gaseous RhCp(CO), name: carbonyl(cyclopentadienyl)rhodium; binary-encounter-Bethe (BEB) theory on G0W0 levels//ωB97X-D3(BJ) (remark: not checked against measurements; a ground state's spin is unsure); total electron-impact ionization cross section Q_ion(8 eV) 0.269 Å²; total electron-impact ionization cross section Q_ion(10 eV) 1.23 Å²; total electron-impact ionization cross section Q_ion(12 eV) 2.70 Å²; total electron-impact ionization cross section Q_ion(15 eV) 5.04 Å²; total electron-impact ionization cross section Q_ion(20 eV) 9.55 Å²; total electron-impact ionization cross section Q_ion(30 eV) 16.0 Å²
gaseous Mn(EtCp)(OH), name: (ethylcyclopentadienyl)(hydroxo)manganese; binary-encounter-Bethe (BEB) theory on Hartree-Fock orbitals with an ωB97M-V threshold (remark: not checked against measurements; its ionization threshold is unsure); total electron-impact ionization cross section Q_ion(8 eV) 0.0244 Å²; total electron-impact ionization cross section Q_ion(10 eV) 0.595 Å²; total electron-impact ionization cross section Q_ion(12 eV) 1.37 Å²; total electron-impact ionization cross section Q_ion(15 eV) 3.01 Å²; total electron-impact ionization cross section Q_ion(20 eV) 7.02 Å²; total electron-impact ionization cross section Q_ion(30 eV) 13.3 Å²
gaseous RuCp(dmpd), name: (cyclopentadienyl)(2,4-dimethylpentadienyl)ruthenium; binary-encounter-Bethe (BEB) theory on G0W0 levels//ωB97X-D3(BJ) (remark: not checked against measurements); total electron-impact ionization cross section Q_ion(8 eV) 0.278 Å²; total electron-impact ionization cross section Q_ion(10 eV) 1.99 Å²; total electron-impact ionization cross section Q_ion(12 eV) 4.27 Å²; total electron-impact ionization cross section Q_ion(15 eV) 8.72 Å²; total electron-impact ionization cross section Q_ion(20 eV) 17.1 Å²; total electron-impact ionization cross section Q_ion(30 eV) 28.8 Å²
gaseous Zn(EtCp)2, name: bis(ethylcyclopentadienyl)zinc; binary-encounter-Bethe (BEB) theory on G0W0 levels//ωB97X-D3(BJ) (remark: not checked against measurements); total electron-impact ionization cross section Q_ion(8 eV) 0.109 Å²; total electron-impact ionization cross section Q_ion(10 eV) 1.41 Å²; total electron-impact ionization cross section Q_ion(12 eV) 2.96 Å²; total electron-impact ionization cross section Q_ion(15 eV) 7.14 Å²; total electron-impact ionization cross section Q_ion(20 eV) 15.2 Å²; total electron-impact ionization cross section Q_ion(30 eV) 26.9 Å²
gaseous TaCl3(OtBu), name: (tert-butoxo)trichlorotantalum; binary-encounter-Bethe (BEB) theory on G0W0 levels//ωB97X-D3(BJ) (remark: not checked against measurements); total electron-impact ionization cross section Q_ion(8 eV) 0.126 Å²; total electron-impact ionization cross section Q_ion(10 eV) 0.385 Å²; total electron-impact ionization cross section Q_ion(12 eV) 0.802 Å²; total electron-impact ionization cross section Q_ion(15 eV) 3.83 Å²; total electron-impact ionization cross section Q_ion(20 eV) 10.3 Å²; total electron-impact ionization cross section Q_ion(30 eV) 19.3 Å²
gaseous InMe(NH2), name: amido(methyl)indium; binary-encounter-Bethe (BEB) theory on G0W0 levels//ωB97X-D3(BJ) (remark: not checked against measurements); total electron-impact ionization cross section Q_ion(8 eV) 0.0904 Å²; total electron-impact ionization cross section Q_ion(10 eV) 0.553 Å²; total electron-impact ionization cross section Q_ion(12 eV) 1.32 Å²; total electron-impact ionization cross section Q_ion(15 eV) 2.58 Å²; total electron-impact ionization cross section Q_ion(20 eV) 4.90 Å²; total electron-impact ionization cross section Q_ion(30 eV) 8.02 Å²
gaseous Mg(iPr-amd), name: (N,N'-diisopropylacetamidinato)magnesium; binary-encounter-Bethe (BEB) theory on G0W0 levels//ωB97X-D3(BJ) (remark: not checked against measurements); total electron-impact ionization cross section Q_ion(8 eV) 0.833 Å²; total electron-impact ionization cross section Q_ion(10 eV) 1.90 Å²; total electron-impact ionization cross section Q_ion(12 eV) 3.16 Å²; total electron-impact ionization cross section Q_ion(15 eV) 6.33 Å²; total electron-impact ionization cross section Q_ion(20 eV) 13.0 Å²; total electron-impact ionization cross section Q_ion(30 eV) 22.4 Å²
gaseous Zr(NH2)2, name: diamidozirconium; binary-encounter-Bethe (BEB) theory on G0W0 levels//ωB97X-D3(BJ) (remark: not checked against measurements; a ground state's spin is unsure; spin-contaminated); total electron-impact ionization cross section Q_ion(8 eV) 1.15 Å²; total electron-impact ionization cross section Q_ion(10 eV) 2.20 Å²; total electron-impact ionization cross section Q_ion(12 eV) 3.46 Å²; total electron-impact ionization cross section Q_ion(15 eV) 5.22 Å²; total electron-impact ionization cross section Q_ion(20 eV) 7.70 Å²; total electron-impact ionization cross section Q_ion(30 eV) 10.5 Å²